Simulation summary

r²SCAN gives ScRu3B4 (Cmcm) a formation energy of -0.55 eV/atom. r²SCAN gives Ba2RhPt3In4 (P-4m2) a formation energy of -0.73 eV/atom. r²SCAN gives Sc6SbAs3P2 (C2/m) a formation energy of -1.51 eV/atom. r²SCAN gives AuZnAl (F-43m) a formation energy of -0.31 eV/atom. r²SCAN gives ScMg2In (Cmcm) a formation energy of -0.29 eV/atom. r²SCAN+rVV10 gives Ca3GaSb3 (Cmce) a formation energy of -0.98 eV/atom. r²SCAN gives ZrCuP (P-6m2) a formation energy of -0.95 eV/atom. r²SCAN predicts that Sc6GeSi2S3 (C2/m) has a formation energy of -1.45 eV/atom. r²SCAN predicts that Rb2Pu3AsO12 (P1) has a formation energy of -2.37 eV/atom. r²SCAN+rVV10 predicts that Ba3CaSe4 (P4/mmm) has a formation energy of -2.32 eV/atom. r²SCAN predicts that MnCuAu2 (Pmmn) has a formation energy of -0.20 eV/atom. r²SCAN predicts that Tl3MnCr2S6 (C2/m) has a formation energy of -0.79 eV/atom. r²SCAN predicts that SrPd4Bi (F-43m) has a formation energy of -0.39 eV/atom. r²SCAN gives Cs3Rb2OsO6 (C2/m) a formation energy of -1.47 eV/atom. r²SCAN+U predicts that Na2CeVF8 (P2/m) has a formation energy of -3.51 eV/atom. r²SCAN gives Na2Mg2F7 (Fd-3m) a formation energy of -3.11 eV/atom. r²SCAN gives SrPt2InGe (P21/m) a formation energy of -0.86 eV/atom. r²SCAN+rVV10 predicts that Rb3ScSb2Te6 (C2/m) has a formation energy of -0.90 eV/atom. r²SCAN gives Ba4BiScTi4O15 (Cmmm) a formation energy of -3.19 eV/atom. r²SCAN predicts that Ti5PtZn2 (I4/mmm) has a formation energy of -0.38 eV/atom. r²SCAN gives LaPtCuSi2 (I-4m2) a formation energy of -0.88 eV/atom. r²SCAN+rVV10 gives C13H7ClN2O2 (P-1) a formation energy of -0.13 eV/atom. r²SCAN+rVV10 predicts that C10H12CuN8S2 (P21/c) has a formation energy of 0.01 eV/atom. r²SCAN gives YZr3Fe8 (R3m) a formation energy of -0.14 eV/atom. r²SCAN predicts that YCuMgSe3 (Cmcm) has a formation energy of -1.34 eV/atom. r²SCAN predicts that RhGa12Al6 (P-1) has a formation energy of -0.04 eV/atom. r²SCAN+rVV10 predicts that C20H18N4O4 (P-1) has a formation energy of -0.19 eV/atom. r²SCAN+rVV10 gives CHN5O2 (P21) a formation energy of 0.11 eV/atom. r²SCAN predicts that SrRhCuSi2 (I-4m2) has a formation energy of -0.59 eV/atom. r²SCAN gives TlPu2O6 (P-31m) a formation energy of -2.38 eV/atom. r²SCAN+rVV10 gives C20H30N4O10 (P-1) a formation energy of -0.46 eV/atom. r²SCAN gives Sc4MgCu (P4/mmm) a formation energy of -0.08 eV/atom.